Nb10Mo intermetallic (space group C2/m, no. 12) by r2SCAN → nearest-neighbour bond length d(Nb–Mo) 2.76 Å, Nb–Nb nearest-neighbor distance 2.77 Å
BaTi4O6 (barium titanium oxide) (space group Pmm2, no. 25) by r2SCAN+U → G 98.4 GPa, E 248 GPa, Poisson's ratio (μ) 0.26, mass per unit volume 5.26 g/cc, bulk modulus under hydrostatic loading 174 GPa, universal anisotropy factor AU 0.20
Tm3PbC (space group Pm-3m) by r2SCAN → Tm 5d orbital occupancy per atom 2.0, Pb 6s orbital occupancy per atom 1.4, centroid of the occupied Pb 6s PDOS (EF = 0) -9.48 eV, Pb 6p orbital occupancy per atom 3.1, centroid of the occupied Pb 6p PDOS (EF = 0) -2.81 eV, C 2p orbital occupancy per atom 3.4
Pd6GaSb2 (space group P-62m) by r2SCAN → avg. Bader vol. (Pd) 16.9 Å³, avg. Bader vol. (Ga) 11.3 Å³, avg. Bader vol. (Sb) 17.8 Å³